DFT results

| Compound | System | Method | Electronic energy at spin multiplicity 7 referenced to multiplicity 5 [eV] |
|---|---|---|---|
| gaseous Cr(OH)⁻ | quintet, anion of: hydroxochromium | B2GP-PLYP-D3(BJ)//ωB97X-D3(BJ) | 0.27 |